Simulation summary

DD-PBE0 on HSE06 geometries gives C incorporated on the O sublattice paired with S incorporated on the O sublattice in β-Ga2O3 (charge +1, spin 1/2, on the O site with 3 Ga at a mean 1.91 Å and the O site with 3 Ga at a mean 1.91 Å, about C1 symmetry, nucleus: Ga with 5 O at 1.92 to 2.09 Å and 1 S at 2.35 Å, 3.32 Å from the atom with the most spin) (remark: this charge is never the stable one; the isotropic part lacks core polarization) an isotropic hf interaction constant a of ⁶⁹Ga of 48.1 MHz and a b(⁶⁹Ga) (axial hf term, A∥ = a + 2b) of 3.31 MHz. PBEsol on HSE06 geometries predicts that Mn incorporated on the Ga sublattice paired with S incorporated on the N sublattice in α-GaN (charge 0, spin 5/2, about Cs symmetry, nucleus: Ga with 4 N at 1.91 to 1.96 Å, 3.02 Å from the atom with the most spin, mean of 2 alike) (remark: the isotropic part lacks core polarization) has an isotropic hf interaction constant a of ⁶⁹Ga of 8.71 MHz and a b(⁶⁹Ga) (axial hf term, A∥ = a + 2b) of 0.65 MHz. HSE gives a P-on-Ga antisite defect in zincblende GaP (space group F-43m) (charge -1, spin 1/2, about C3v symmetry, nucleus: Ga with 4 P at 2.32 to 2.38 Å, 4.66 Å from the atom with the most spin, mean of 3 alike) (remark: the isotropic part lacks core polarization) an isotropic hf interaction constant a of ⁶⁹Ga of -4.43 MHz and a b(⁶⁹Ga) (axial hf term, A∥ = a + 2b) of 0.31 MHz. DD-PBE0 on HSE06 geometries predicts that an Au substitutional paired with a Ga substitutional in Si-I (charge 0, spin 1, about C3v symmetry, nucleus: Ga with 3 Si at 2.39 Å and 1 Au at 2.66 Å, part of the defect, 2.66 Å from the atom with the most spin) (remark: the ground state is unsure; the isotropic part lacks core polarization) has an isotropic hf interaction constant a of ⁶⁹Ga of -21.8 MHz and a b(⁶⁹Ga) (axial hf term, A∥ = a + 2b) of -2.02 MHz.